Relaxed structures from a DFT study of the etch step (*C)3CH + HF(g) → (*C)2CHF + *CH (HF breaking the C-C back bond) on diamond(111), with one H on each top C atom

They can include metastable forms, forms that only their symmetry keeps from distorting, and reference structures, such as a clean host or a free molecule. Many lattices were held, and may come from another functional. Learned potentials proposed many of the starting structures, and made any amorphous part.

A slab (96 C, 1 F and 33 H atoms), relaxed in r2SCAN+rVV10 with the first 48 atoms held:
130
Lattice="10.0616 0 0 -5.0308 8.7136 0 0 0 25" pbc="T T F"
H 1.258 0.726 6
H 3.773 0.726 6
H 6.288 0.726 6
H 8.804 0.726 6
H 0 2.905 6
H 2.515 2.905 6
H 5.031 2.905 6
H 7.546 2.905 6
H -1.258 5.083 6
H 1.258 5.083 6
H 3.773 5.083 6
H 6.288 5.083 6
H -2.515 7.261 6
H 0 7.261 6
H 2.515 7.261 6
H 5.031 7.261 6
C 1.258 0.726 7.101
C 3.773 0.726 7.101
C 6.288 0.726 7.101
C 8.804 0.726 7.101
C 0 2.905 7.101
C 2.515 2.905 7.101
C 5.031 2.905 7.101
C 7.546 2.905 7.101
C -1.258 5.083 7.101
C 1.258 5.083 7.101
C 3.773 5.083 7.101
C 6.288 5.083 7.101
C -2.515 7.261 7.101
C 0 7.261 7.101
C 2.515 7.261 7.101
C 5.031 7.261 7.101
C 0 0 7.615
C 2.515 0 7.615
C 5.031 0 7.615
C 7.546 0 7.615
C -1.258 2.178 7.615
C 1.258 2.178 7.615
C 3.773 2.178 7.615
C 6.288 2.178 7.615
C -2.515 4.357 7.615
C 0 4.357 7.615
C 2.515 4.357 7.615
C 5.031 4.357 7.615
C -3.773 6.535 7.615
C -1.258 6.535 7.615
C 1.258 6.535 7.615
C 3.773 6.535 7.615
C 0 0 9.156
C 2.515 0 9.157
C 5.031 0 9.156
C 7.546 0 9.156
C -1.258 2.178 9.156
C 1.258 2.178 9.157
C 3.773 2.178 9.156
C 6.288 2.178 9.156
C -2.516 4.357 9.156
C 0 4.357 9.156
C 2.516 4.357 9.156
C 5.031 4.357 9.156
C -3.773 6.535 9.157
C -1.258 6.535 9.156
C 1.258 6.535 9.156
C 3.774 6.535 9.156
C 0 1.452 9.67
C 2.515 1.452 9.67
C 5.031 1.452 9.669
C 7.546 1.452 9.669
C -1.258 3.63 9.669
C 1.258 3.631 9.669
C 3.773 3.63 9.669
C 6.288 3.631 9.669
C -2.516 5.809 9.67
C 0 5.809 9.668
C 2.516 5.809 9.668
C 5.031 5.809 9.67
C -3.773 7.988 9.67
C -1.258 7.988 9.669
C 1.258 7.988 9.669
C 3.773 7.988 9.669
C 0 1.451 11.217
C 2.515 1.451 11.217
C 5.031 1.452 11.217
C 7.546 1.452 11.217
C -1.259 3.63 11.217
C 1.258 3.629 11.219
C 3.774 3.63 11.217
C 6.288 3.631 11.217
C -2.516 5.809 11.218
C -0.002 5.81 11.217
C 2.517 5.81 11.216
C 5.031 5.809 11.218
C -3.773 7.988 11.218
C -1.258 7.988 11.217
C 1.258 7.988 11.217
C 3.773 7.988 11.217
C 1.258 0.726 11.706
C 3.773 0.726 11.705
C 6.288 0.726 11.705
C 8.803 0.726 11.705
C -0.002 2.904 11.705
C 2.517 2.904 11.705
C 5.032 2.904 11.704
C 7.545 2.904 11.704
C -1.258 5.082 11.705
C 1.258 5.084 11.695
C 3.773 5.082 11.705
C 6.288 5.082 11.706
C -2.515 7.261 11.706
C 0 7.262 11.704
C 2.516 7.262 11.704
C 5.031 7.261 11.706
H 1.258 0.728 12.812
H 3.774 0.726 12.81
H 6.288 0.726 12.81
H 8.803 0.725 12.81
H -0.009 2.894 12.811
H 2.525 2.894 12.811
H 5.035 2.902 12.809
H 7.542 2.902 12.809
H -1.258 5.082 12.811
H 1.258 5.111 12.806
H 3.774 5.083 12.811
H 6.288 5.082 12.811
H -2.515 7.262 12.811
H -0.001 7.263 12.81
H 2.516 7.263 12.809
H 5.03 7.262 12.811
H 1.261 4.039 14.262
F 1.254 3.608 15.083

A slab (96 C, 1 F and 33 H atoms), relaxed in r2SCAN+rVV10 with the first 48 atoms held:
130
Lattice="10.0616 0 0 -5.0308 8.7136 0 0 0 25" pbc="T T F"
H 1.258 0.726 6
H 3.773 0.726 6
H 6.288 0.726 6
H 8.804 0.726 6
H 0 2.905 6
H 2.515 2.905 6
H 5.031 2.905 6
H 7.546 2.905 6
H -1.258 5.083 6
H 1.258 5.083 6
H 3.773 5.083 6
H 6.288 5.083 6
H -2.515 7.261 6
H 0 7.261 6
H 2.515 7.261 6
H 5.031 7.261 6
C 1.258 0.726 7.101
C 3.773 0.726 7.101
C 6.288 0.726 7.101
C 8.804 0.726 7.101
C 0 2.905 7.101
C 2.515 2.905 7.101
C 5.031 2.905 7.101
C 7.546 2.905 7.101
C -1.258 5.083 7.101
C 1.258 5.083 7.101
C 3.773 5.083 7.101
C 6.288 5.083 7.101
C -2.515 7.261 7.101
C 0 7.261 7.101
C 2.515 7.261 7.101
C 5.031 7.261 7.101
C 0 0 7.615
C 2.515 0 7.615
C 5.031 0 7.615
C 7.546 0 7.615
C -1.258 2.178 7.615
C 1.258 2.178 7.615
C 3.773 2.178 7.615
C 6.288 2.178 7.615
C -2.515 4.357 7.615
C 0 4.357 7.615
C 2.515 4.357 7.615
C 5.031 4.357 7.615
C -3.773 6.535 7.615
C -1.258 6.535 7.615
C 1.258 6.535 7.615
C 3.773 6.535 7.615
C 0 0 9.156
C 2.516 0 9.156
C 5.031 0 9.157
C 7.546 0 9.156
C -1.257 2.179 9.156
C 1.258 2.178 9.156
C 3.773 2.179 9.156
C 6.289 2.179 9.156
C -2.515 4.357 9.156
C 0 4.357 9.156
C 2.516 4.357 9.156
C 5.031 4.356 9.156
C -3.773 6.535 9.157
C -1.257 6.535 9.156
C 1.258 6.535 9.156
C 3.773 6.535 9.156
C 0 1.452 9.669
C 2.516 1.452 9.669
C 5.031 1.452 9.669
C 7.546 1.453 9.669
C -1.257 3.631 9.669
C 1.258 3.631 9.669
C 3.773 3.631 9.669
C 6.289 3.631 9.669
C -2.515 5.809 9.669
C 0 5.809 9.669
C 2.515 5.809 9.669
C 5.031 5.809 9.669
C -3.773 7.987 9.669
C -1.257 7.987 9.669
C 1.258 7.987 9.669
C 3.773 7.987 9.669
C 0 1.452 11.217
C 2.516 1.452 11.217
C 5.031 1.452 11.218
C 7.546 1.452 11.218
C -1.258 3.631 11.217
C 1.258 3.631 11.217
C 3.773 3.631 11.218
C 6.289 3.63 11.218
C -2.515 5.809 11.217
C 0 5.808 11.217
C 2.515 5.809 11.217
C 5.031 5.809 11.218
C -3.773 7.988 11.217
C -1.258 7.987 11.217
C 1.257 7.987 11.218
C 3.773 7.987 11.217
C 1.258 0.726 11.704
C 3.773 0.725 11.704
C 6.289 0.726 11.704
C 8.804 0.726 11.704
C 0 2.905 11.705
C 2.515 2.905 11.703
C 5.031 2.905 11.704
C 7.547 2.905 11.704
C -1.258 5.082 11.705
C 1.257 5.083 11.705
C 3.773 5.083 11.704
C 6.288 5.083 11.704
C -2.516 7.262 11.704
C 0 7.26 11.704
C 2.515 7.262 11.704
C 5.031 7.261 11.704
H 1.258 0.726 12.81
H 3.773 0.726 12.81
H 6.288 0.727 12.811
H 8.805 0.726 12.81
H 0 2.907 12.809
H 2.512 2.907 12.809
H 5.03 2.904 12.811
H 7.549 2.906 12.81
H -1.256 5.081 12.81
H 1.256 5.082 12.81
H 3.773 5.084 12.81
H 6.288 5.083 12.81
H -2.516 7.262 12.81
H 0 7.258 12.81
H 2.515 7.262 12.81
H 5.031 7.262 12.811
F -0.007 4.364 15.049
H 0.136 4.255 15.953

A slab (96 C, 1 F and 33 H atoms), relaxed in r2SCAN+rVV10 with the first 48 atoms held:
130
Lattice="10.0616 0 0 -5.0308 8.7136 0 0 0 25" pbc="T T F"
H 1.258 0.726 6
H 3.773 0.726 6
H 6.288 0.726 6
H 8.804 0.726 6
H 0 2.905 6
H 2.515 2.905 6
H 5.031 2.905 6
H 7.546 2.905 6
H -1.258 5.083 6
H 1.258 5.083 6
H 3.773 5.083 6
H 6.288 5.083 6
H -2.515 7.261 6
H 0 7.261 6
H 2.515 7.261 6
H 5.031 7.261 6
C 1.258 0.726 7.101
C 3.773 0.726 7.101
C 6.288 0.726 7.101
C 8.804 0.726 7.101
C 0 2.905 7.101
C 2.515 2.905 7.101
C 5.031 2.905 7.101
C 7.546 2.905 7.101
C -1.258 5.083 7.101
C 1.258 5.083 7.101
C 3.773 5.083 7.101
C 6.288 5.083 7.101
C -2.515 7.261 7.101
C 0 7.261 7.101
C 2.515 7.261 7.101
C 5.031 7.261 7.101
C 0 0 7.615
C 2.515 0 7.615
C 5.031 0 7.615
C 7.546 0 7.615
C -1.258 2.178 7.615
C 1.258 2.178 7.615
C 3.773 2.178 7.615
C 6.288 2.178 7.615
C -2.515 4.357 7.615
C 0 4.357 7.615
C 2.515 4.357 7.615
C 5.031 4.357 7.615
C -3.773 6.535 7.615
C -1.258 6.535 7.615
C 1.258 6.535 7.615
C 3.773 6.535 7.615
C 0 0 9.156
C 2.515 0 9.156
C 5.031 0 9.156
C 7.546 0 9.156
C -1.257 2.178 9.156
C 1.258 2.178 9.156
C 3.773 2.178 9.156
C 6.288 2.179 9.156
C -2.515 4.357 9.156
C 0 4.357 9.156
C 2.515 4.357 9.156
C 5.031 4.357 9.156
C -3.773 6.535 9.156
C -1.258 6.535 9.156
C 1.258 6.536 9.156
C 3.773 6.535 9.156
C 0 1.452 9.669
C 2.516 1.452 9.669
C 5.031 1.452 9.669
C 7.546 1.452 9.67
C -1.258 3.631 9.669
C 1.258 3.631 9.669
C 3.773 3.631 9.669
C 6.288 3.631 9.67
C -2.515 5.809 9.669
C 0 5.809 9.668
C 2.515 5.809 9.669
C 5.031 5.809 9.669
C -3.773 7.988 9.669
C -1.258 7.987 9.669
C 1.258 7.988 9.669
C 3.773 7.987 9.669
C 0 1.452 11.217
C 2.516 1.451 11.216
C 5.031 1.452 11.217
C 7.546 1.452 11.217
C -1.258 3.631 11.217
C 1.257 3.63 11.217
C 3.774 3.63 11.217
C 6.289 3.631 11.218
C -2.515 5.809 11.217
C -0.002 5.81 11.214
C 2.515 5.81 11.217
C 5.032 5.81 11.217
C -3.773 7.988 11.217
C -1.258 7.987 11.217
C 1.257 7.988 11.217
C 3.773 7.988 11.217
C 1.258 0.726 11.704
C 3.774 0.725 11.704
C 6.289 0.726 11.705
C 8.804 0.726 11.705
C 0 2.904 11.705
C 2.516 2.904 11.702
C 5.032 2.904 11.705
C 7.546 2.905 11.705
C -1.258 5.083 11.704
C 1.256 5.084 11.699
C 3.773 5.083 11.7
C 6.289 5.083 11.705
C -2.516 7.261 11.705
C 0 7.261 11.705
C 2.515 7.262 11.705
C 5.031 7.262 11.705
H 1.258 0.727 12.81
H 3.773 0.724 12.81
H 6.289 0.725 12.811
H 8.803 0.726 12.81
H 0 2.905 12.811
H 2.516 2.888 12.81
H 5.032 2.904 12.811
H 7.547 2.905 12.811
H -1.256 5.084 12.81
H 1.234 5.094 12.807
H 3.792 5.092 12.809
H 6.289 5.082 12.81
H -2.516 7.261 12.81
H 0 7.259 12.81
H 2.515 7.263 12.811
H 5.031 7.263 12.811
H 2.482 4.487 14.152
F 2.376 4.496 15.073

A slab (96 C, 1 F and 33 H atoms), relaxed in r2SCAN+rVV10 with the first 48 atoms held:
130
Lattice="10.0616 0 0 -5.0308 8.7136 0 0 0 25" pbc="T T F"
H 1.258 0.726 6
H 3.773 0.726 6
H 6.288 0.726 6
H 8.804 0.726 6
H 0 2.905 6
H 2.515 2.905 6
H 5.031 2.905 6
H 7.546 2.905 6
H -1.258 5.083 6
H 1.258 5.083 6
H 3.773 5.083 6
H 6.288 5.083 6
H -2.515 7.261 6
H 0 7.261 6
H 2.515 7.261 6
H 5.031 7.261 6
C 1.258 0.726 7.101
C 3.773 0.726 7.101
C 6.288 0.726 7.101
C 8.804 0.726 7.101
C 0 2.905 7.101
C 2.515 2.905 7.101
C 5.031 2.905 7.101
C 7.546 2.905 7.101
C -1.258 5.083 7.101
C 1.258 5.083 7.101
C 3.773 5.083 7.101
C 6.288 5.083 7.101
C -2.515 7.261 7.101
C 0 7.261 7.101
C 2.515 7.261 7.101
C 5.031 7.261 7.101
C 0 0 7.615
C 2.515 0 7.615
C 5.031 0 7.615
C 7.546 0 7.615
C -1.258 2.178 7.615
C 1.258 2.178 7.615
C 3.773 2.178 7.615
C 6.288 2.178 7.615
C -2.515 4.357 7.615
C 0 4.357 7.615
C 2.515 4.357 7.615
C 5.031 4.357 7.615
C -3.773 6.535 7.615
C -1.258 6.535 7.615
C 1.258 6.535 7.615
C 3.773 6.535 7.615
C 0 0 9.156
C 2.516 0 9.156
C 5.031 0 9.157
C 7.546 0 9.156
C -1.257 2.179 9.156
C 1.258 2.178 9.156
C 3.773 2.178 9.156
C 6.289 2.179 9.156
C -2.515 4.357 9.156
C 0 4.357 9.156
C 2.516 4.357 9.156
C 5.031 4.357 9.156
C -3.773 6.535 9.156
C -1.258 6.535 9.156
C 1.258 6.535 9.156
C 3.773 6.535 9.156
C 0 1.452 9.67
C 2.516 1.452 9.669
C 5.031 1.452 9.67
C 7.546 1.453 9.67
C -1.257 3.631 9.67
C 1.258 3.63 9.669
C 3.773 3.63 9.669
C 6.289 3.631 9.67
C -2.515 5.809 9.669
C 0 5.809 9.668
C 2.516 5.809 9.669
C 5.031 5.809 9.668
C -3.773 7.987 9.67
C -1.257 7.987 9.669
C 1.258 7.988 9.67
C 3.773 7.988 9.669
C 0 1.452 11.217
C 2.516 1.451 11.217
C 5.031 1.452 11.218
C 7.546 1.452 11.218
C -1.258 3.63 11.217
C 1.257 3.63 11.217
C 3.774 3.63 11.218
C 6.289 3.63 11.218
C -2.515 5.809 11.218
C -0.001 5.81 11.215
C 2.515 5.81 11.217
C 5.033 5.81 11.216
C -3.773 7.987 11.217
C -1.258 7.987 11.217
C 1.257 7.988 11.218
C 3.773 7.988 11.217
C 1.258 0.726 11.705
C 3.774 0.725 11.705
C 6.289 0.726 11.705
C 8.804 0.726 11.705
C 0 2.904 11.706
C 2.515 2.904 11.702
C 5.031 2.904 11.706
C 7.546 2.904 11.706
C -1.258 5.083 11.705
C 1.256 5.083 11.7
C 3.774 5.083 11.698
C 6.289 5.083 11.705
C -2.515 7.261 11.705
C 0 7.261 11.705
C 2.516 7.262 11.706
C 5.031 7.262 11.705
H 1.258 0.725 12.81
H 3.774 0.723 12.81
H 6.288 0.726 12.811
H 8.805 0.726 12.811
H 0 2.904 12.811
H 2.514 2.89 12.81
H 5.032 2.903 12.812
H 7.546 2.904 12.811
H -1.256 5.083 12.81
H 1.234 5.092 12.807
H 3.797 5.095 12.807
H 6.287 5.083 12.811
H -2.515 7.261 12.81
H 0 7.259 12.811
H 2.515 7.263 12.812
H 5.031 7.26 12.811
H 2.56 4.543 14.123
F 2.428 4.56 15.041

A slab (96 C, 1 F and 33 H atoms), relaxed in r2SCAN+rVV10 with the first 48 atoms held:
130
Lattice="10.0616 0 0 -5.0308 8.7136 0 0 0 25" pbc="T T F"
H 1.258 0.726 6
H 3.773 0.726 6
H 6.288 0.726 6
H 8.804 0.726 6
H 0 2.905 6
H 2.515 2.905 6
H 5.031 2.905 6
H 7.546 2.905 6
H -1.258 5.083 6
H 1.258 5.083 6
H 3.773 5.083 6
H 6.288 5.083 6
H -2.515 7.261 6
H 0 7.261 6
H 2.515 7.261 6
H 5.031 7.261 6
C 1.258 0.726 7.101
C 3.773 0.726 7.101
C 6.288 0.726 7.101
C 8.804 0.726 7.101
C 0 2.905 7.101
C 2.515 2.905 7.101
C 5.031 2.905 7.101
C 7.546 2.905 7.101
C -1.258 5.083 7.101
C 1.258 5.083 7.101
C 3.773 5.083 7.101
C 6.288 5.083 7.101
C -2.515 7.261 7.101
C 0 7.261 7.101
C 2.515 7.261 7.101
C 5.031 7.261 7.101
C 0 0 7.615
C 2.515 0 7.615
C 5.031 0 7.615
C 7.546 0 7.615
C -1.258 2.178 7.615
C 1.258 2.178 7.615
C 3.773 2.178 7.615
C 6.288 2.178 7.615
C -2.515 4.357 7.615
C 0 4.357 7.615
C 2.515 4.357 7.615
C 5.031 4.357 7.615
C -3.773 6.535 7.615
C -1.258 6.535 7.615
C 1.258 6.535 7.615
C 3.773 6.535 7.615
C 2.512 0.002 9.138
C -1.279 6.548 9.116
C 6.285 6.537 9.138
C 0 0 9.158
C -1.253 2.179 9.159
C 1.26 2.188 9.176
C 3.779 2.175 9.151
C 6.294 2.175 9.153
C -2.512 4.356 9.151
C -0.002 4.367 9.171
C 2.518 4.355 9.186
C 5.037 4.353 9.151
C 1.248 6.532 9.171
C 3.766 6.529 9.176
C 0.003 8.712 9.151
C 2.518 8.71 9.159
C -2.525 5.813 9.644
C -0.052 5.839 9.622
C -1.265 7.994 9.645
C 2.52 1.445 9.652
C 5.039 1.447 9.663
C 7.553 1.449 9.671
C 0.004 1.456 9.677
C -1.25 3.63 9.673
C 3.785 3.624 9.675
C 6.297 3.626 9.663
C 1.27 3.656 9.73
C 2.499 5.786 9.73
C 5.04 5.809 9.652
C -3.774 7.988 9.657
C 1.263 7.981 9.673
C 3.772 7.983 9.677
C -0.153 5.897 11.112
C 0.01 1.45 11.227
C 2.542 1.408 11.177
C 5.048 1.436 11.207
C 7.558 1.445 11.22
C -1.243 3.639 11.22
C 3.822 3.603 11.221
C 6.311 3.624 11.207
C -2.53 5.81 11.184
C 5.082 5.809 11.177
C -3.77 7.986 11.202
C -1.266 7.999 11.184
C 1.258 7.97 11.22
C 3.78 7.98 11.226
H 0.713 5.393 11.327
C 1.328 3.571 11.357
C 2.603 5.779 11.357
C 1.273 0.715 11.69
C 3.782 0.707 11.675
C 6.3 0.711 11.704
C 8.815 0.719 11.712
C 2.584 2.792 11.707
C 5.068 2.883 11.698
C 7.565 2.902 11.704
C -1.297 5.105 11.668
C 3.905 5.081 11.707
C 6.31 5.084 11.675
C -2.517 7.262 11.678
C -0.038 7.284 11.669
C 5.048 7.255 11.69
C 0.012 2.897 11.756
C 2.528 7.255 11.756
C 1.758 4.796 12.248
H 1.297 0.714 12.796
H 3.766 0.701 12.781
H 6.29 0.716 12.809
H 8.812 0.72 12.817
H 2.639 2.676 12.801
H 5.071 2.882 12.804
H 7.555 2.909 12.81
H -1.282 5.14 12.765
H 4.033 5.091 12.8
H 6.308 5.101 12.781
H 5.061 7.235 12.796
H -2.507 7.255 12.783
H -0.061 7.253 12.766
H -0.059 2.86 12.857
H 2.525 7.336 12.856
H 2.437 4.403 12.992
F 0.853 5.319 13.226

A slab (96 C, 1 F and 33 H atoms), relaxed in r2SCAN+rVV10 with the first 48 atoms held:
130
Lattice="10.0616 0 0 -5.0308 8.7136 0 0 0 25" pbc="T T F"
H 1.258 0.726 6
H 3.773 0.726 6
H 6.288 0.726 6
H 8.804 0.726 6
H 0 2.904 6
H 2.515 2.904 6
H 5.031 2.904 6
H 7.546 2.904 6
H -1.258 5.083 6
H 1.258 5.083 6
H 3.773 5.083 6
H 6.288 5.083 6
H -2.515 7.261 6
H 0 7.261 6
H 2.515 7.261 6
H 5.031 7.261 6
C 1.258 0.726 7.101
C 3.773 0.726 7.101
C 6.288 0.726 7.101
C 8.804 0.726 7.101
C 0 2.904 7.101
C 2.515 2.904 7.101
C 5.031 2.904 7.101
C 7.546 2.904 7.101
C -1.258 5.083 7.101
C 1.258 5.083 7.101
C 3.773 5.083 7.101
C 6.288 5.083 7.101
C -2.515 7.261 7.101
C 0 7.261 7.101
C 2.515 7.261 7.101
C 5.031 7.261 7.101
C 0 0 7.614
C 2.515 0 7.614
C 5.031 0 7.614
C 7.546 0 7.614
C -1.258 2.178 7.614
C 1.258 2.178 7.614
C 3.773 2.178 7.614
C 6.288 2.178 7.614
C -2.515 4.357 7.614
C 0 4.357 7.614
C 2.515 4.357 7.614
C 5.031 4.357 7.614
C -3.773 6.535 7.614
C -1.258 6.535 7.614
C 1.258 6.535 7.614
C 3.773 6.535 7.614
C 1.258 2.153 9.115
C -2.515 8.71 9.138
C 5.031 8.71 9.138
C 5.031 0.007 9.151
C 7.546 0.007 9.151
C -1.257 2.182 9.15
C 3.773 2.182 9.15
C 6.288 2.186 9.153
C -2.513 4.361 9.158
C 0.008 4.35 9.17
C 2.508 4.35 9.17
C 5.028 4.361 9.158
C -3.773 6.535 9.157
C -1.249 6.532 9.176
C 1.258 6.538 9.186
C 3.764 6.532 9.176
C -0.002 1.442 9.644
C 2.517 1.442 9.644
C 1.258 3.57 9.621
C 5.031 1.462 9.663
C 7.546 1.462 9.663
C -1.255 3.638 9.673
C 3.77 3.638 9.673
C 6.288 3.638 9.671
C -2.511 5.81 9.677
C 0.028 5.807 9.73
C 2.487 5.807 9.73
C 5.026 5.81 9.677
C -3.773 7.987 9.657
C -1.262 7.995 9.652
C 1.258 8.002 9.675
C 3.777 7.995 9.652
C 1.258 3.454 11.11
C -0.006 1.439 11.183
C 2.522 1.44 11.183
C 5.025 1.475 11.207
C 7.552 1.475 11.207
C -1.243 3.639 11.219
C 3.759 3.64 11.219
C 6.288 3.644 11.22
C -2.512 5.819 11.227
C 5.027 5.819 11.227
C -3.773 7.991 11.202
C -1.283 8.032 11.178
C 1.258 8.044 11.222
C 3.798 8.032 11.177
H 1.256 4.457 11.324
C -0.017 5.9 11.356
C 2.532 5.9 11.356
C 1.258 0.725 11.678
C 3.761 0.744 11.675
C 8.816 0.744 11.674
C 6.289 0.769 11.698
C 0 2.86 11.667
C 2.516 2.861 11.667
C 5.024 2.922 11.703
C 7.554 2.922 11.703
C 6.288 5.096 11.712
C -2.518 7.28 11.69
C 5.033 7.28 11.69
C -0.063 7.377 11.707
C 2.579 7.376 11.707
C -1.258 5.096 11.756
C 3.773 5.097 11.755
C 1.258 5.66 12.246
H 1.257 0.737 12.783
H 3.747 0.735 12.781
H 8.83 0.734 12.78
H 6.289 0.773 12.804
H 0.039 2.856 12.764
H 2.478 2.857 12.764
H 5.023 2.911 12.809
H 7.554 2.91 12.809
H 6.289 5.092 12.817
H -2.507 7.3 12.796
H 5.022 7.302 12.796
H -0.136 7.482 12.802
H 2.652 7.482 12.801
H -1.326 5.053 12.857
H 3.841 5.053 12.856
H 1.258 6.443 12.991
F 1.258 4.613 13.223
